First-principles data

DD-RSH-CAM run on ZnIn2TiO6 (R3), neutral In vacancy (site 2 of 2), 40-atom cell finished: calculated gap between filled and empty levels = 3.492 eV, net spin moment of the cell = 3 μB, largest spin moment on one atom = 0.803 μB
r²SCAN run on NbVO4 (I-4m2), Sn dopant on a Nb site, doped with 11.1% tin finished: lattice constant a = 3.870 Å, lattice constant c = 9.779 Å, mean distance from the doped site to its 6 nearest neighbours = 2.042 Å, change in volume per atom = 0.602 %
r²SCAN run on CuSbTe (Pnma), (100) surface, 12.8 Å film finished: electron affinity = 3.98 eV
r²SCAN run on CdSiAs2 (P-4m2), neutral Cd vacancy defect, 32-atom supercell, elemental reference states finished: formation energy = 1.01 eV
AM05 run on ZnTaTi2 (P4/mmm), (110)-oriented surface, film thickness 9.1 Å (remark: doubtful: the cells may differ in a second way, such as a distortion that only some of them made, so their differences needn't come from the stated change) finished: work function = 3.76 eV
GGA-PBEsol run on FeF2, (001) film, about 10 Å thick, with Cl for the outermost F finished: electron affinity = 5.38 eV
r2SCAN+D3(BJ) run on alpha-UO3 (P-3m1), (10-10)-oriented surface, film thickness 19.5 Å finished: ionization potential = 7.72 eV
GGA-PBEsol run on In2AuPd8 (C2/m), (001)-oriented surface, film thickness 6.0 Å finished: density of states within about 0.2 eV of the Fermi level = 0.784 states/eV per atom